DFT results

compound & symmetry & case & measured & theory & result \\
\hline
Sr2Mn2ZnP2O2 & I4/mmm & - & - & r2SCAN & density 4.87 g/cm^3; energy relative to competing phases 51 meV per atom; cohesion energy 4.28 eV atom⁻¹ \\
Ba(OH)Cl·2H$_2$O & P4/nmm & - & - & r2SCAN+rVV10 & density 3.30 g/cm^3; energy relative to competing phases -15 meV per atom; cohesion energy 4.00 eV atom⁻¹ \\
CePt$_4$Al$_4$ & Cmme & - & - & r2SCAN & density 11.17 g/cm^3; energy relative to competing phases 4 meV per atom; cohesion energy 5.69 eV atom⁻¹; DOS at the Fermi level 0.52 per eV per atom \\
AgInF$_4$ & I4$_1$/amd & - & - & r2SCAN & density 6.31 g/cm^3; cohesion energy 3.65 eV atom⁻¹ \\
CaIBr & Pnma & - & - & r2SCAN+rVV10 & density 3.80 g/cm^3; energy relative to competing phases 4 meV per atom; cohesion energy 3.78 eV atom⁻¹ \\
Ga$_2$(PO$_4$)F$_3$ & R3 & - & - & r2SCAN & density 3.38 g/cm^3; energy relative to competing phases 87 meV per atom; cohesion energy 4.77 eV atom⁻¹ \\
Cs$_2$NiSb$_2$ & Immm & - & - & r2SCAN & density 4.88 g/cm^3; energy relative to competing phases 93 meV per atom; cohesion energy 2.62 eV atom⁻¹; DOS at the Fermi level 0.30 per eV per atom \\
Rh$_2$HfGa & Fm$\bar{3}$m & - & - & r2SCAN & density 12.30 g/cm^3; cohesion energy 5.96 eV atom⁻¹; DOS at the Fermi level 0.69 per eV per atom \\
Ba$_2$Mn$_3$P$_2$O$_2$ & I4/mmm & - & - & r2SCAN+rVV10 & density 5.36 g/cm^3; energy relative to competing phases -1 meV per atom; cohesion energy 4.77 eV atom⁻¹; DOS at the Fermi level 0.30 per eV per atom \\
VBO$_3$ & P$\bar{1}$ & - & - & PBE & density 4.48 g/cm^3; energy relative to competing phases 61 meV per atom; cohesion energy 6.47 eV atom⁻¹ \\
PbPtF$_6$ & R$\bar{3}$ & - & PbPtF6 (BaGeF6 type, R-3m): density = 7.98 g/cm³ (powder) & r2SCAN+rVV10 & density 8.39 g/cm^3; energy relative to competing phases -145 meV per atom; cohesion energy 3.85 eV atom⁻¹ \\
ReAlSi & I4mm & no spin & - & r2SCAN & density 9.92 g/cm^3; cohesion energy 5.78 eV atom⁻¹ \\
Lu$_2$MoO$_4$(SeO$_3$)$_2$ & P$\bar{1}$ & - & - & r2SCAN & density 6.53 g/cm^3; energy relative to competing phases 1 meV per atom; cohesion energy 5.45 eV atom⁻¹ \\
BaU$_2$O$_7$ & I4$_1$/amd & - & - & r2SCAN & density 7.84 g/cm^3; energy relative to competing phases -21 meV per atom; cohesion energy 6.66 eV atom⁻¹ \\
Ni$_4$BeSi & Pmn2$_1$ & - & - & r2SCAN & density 7.54 g/cm^3; energy relative to competing phases 20 meV per atom; cohesion energy 4.94 eV atom⁻¹; DOS at the Fermi level 0.60 per eV per atom \\
NiAsP & Cc & - & - & r2SCAN & density 5.63 g/cm^3; energy relative to competing phases 79 meV per atom; cohesion energy 3.91 eV atom⁻¹ \\